Calculated properties

Task: estimate the PET-OMat-S+D3(BJ) (machine-learned potential) result for GeSiO4 (Cmmm) (-1% uniaxial strain along [100]).
Answer: volume 8.6 Å³/atom

Task: estimate the GGA-PBE result for HfSSe (No. 186) (remark: doubtful).
Answer: density of states within about 0.2 eV of the Fermi level 0.099 states/eV per atom

Q: What does r²SCAN give for BaCaSn2O6 (No. 123) (remark: doubtful: two programs disagree under PBEsol)?
A: The hole mass (harmonic mean over directions) is 1.122 m_e.

Q: What does GGA-PBE give for Nb3CN2 (No. 164) (under biaxial strain of +1.2% in the (0001) plane)?
A: The density of states within about 0.2 eV of the Fermi level is 0.469 states/eV per atom.

Q: What does HSEsol give for PbHgSeTe (No. 156) (remark: doubtful: the step to a band edge, which was taken from another method's bands, may not hold here)?
A: The calculated smallest direct gap is 0.608 eV.

Task: estimate the GGA-PBEsol result for a sheet of BiCl3 (-2.4% biaxial strain in its plane).
Answer: electron affinity 4.20 eV

Q: What does HSE give for GeSe2 (I-42d) (+4.5% uniaxial strain along [001])?
A: The calculated smallest direct gap is 2.509 eV.
In experiments on unstrained GeSe2 (P21/c), the band gap is 2.5 eV (crystalline).

Task: estimate the GGA-PBEsol result for CsCl-type ZrRu.
Answer: density of states within about 0.2 eV of the Fermi level 0.298 states/eV per atom, shear modulus (Hill average) 86.22 GPa, Young's modulus (Hill average) 226.4 GPa, elastic constant C11 361.7 GPa, elastic constant C12 121.7 GPa and elastic constant C44 68.93 GPa

Task: estimate the GGA-PBEsol result for SnC5 (No. 156).
Answer: volume 8.6 Å³/atom

Q: What does GGA-PBEsol give for SnSi2O6 (C2) (remark: doubtful)?
A: The electron effective mass is 0.57 m_e.

Q: What does PET-MAD-S 1.6 (machine-learned potential) give for TaZr2N3 (I4/mmm) (+3% uniaxial strain along [100])?
A: The volume is 11.8 Å³/atom.

Task: estimate the revPBE result for Sn4Ge3Si5 (No. 8).
Answer: formation energy 0.19 eV/atom